Computed values

cubic PtSbTe (P213), (001) facet, slab thickness = 6.5 Å by HSE (remark: doubtful: it includes the strain energy of another functional's geometry) => surface energy σ 0.50 J/m2
MgCN2 (R-3m), Sn substituting for Mg, 1 in 8 by vdW-DF2 => calculated maximum bandgap in the neighbourhood of the Fermi energy 2.341 eV, calculated highest occupied to lowest unoccupied eigenvalue gap 2.341 eV
Cl2Pd, nanosheet by HSE => cell parameter a 4.121 Å, cell parameter along the b axis 6.402 Å, thickness excluding van der Waals radii 2.617 Å
cubic BCa2Rh6 (Fm-3m) by PBEsol+DMFT => largest paramagnetic-state d-shell local moment at long times 0.096 μB, largest unscreened (instantaneous) d-shell local moment 1.183 μB, ratio of the quasiparticle effective mass to the band mass 1.201
antiperovskite Rb3AuO (Pm-3m), neutral H interstitial, 40-atom cell by LDA (remark: doubtful: the moment doesn't fit the electron count, so bands are partly filled on this k-mesh) => net spin magnetic moment per cell 0.523 μB, maximum spin magnetic moment on a single atom 0.147 μB
orthorhombic BrCoSe (Pmmn), nanosheet, 2L by r2SCAN+rVV10 => magnetic moment per atom 0.03 μ_B/atom
PtAu (P4/mmm) by r²SCAN (remark: doubtful: the cell and its end members may not have kept one structure) => mixing energy relative to Pt and Au in the Fm-3m structure 79.48 meV atom⁻¹
triclinic AlN3SiZn (P1), aluminum-site lead, 1 out of 6 by vdW-DF2 => net spin magnetic moment per cell 0.997 μB, maximum spin magnetic moment on a single atom 0.199 μB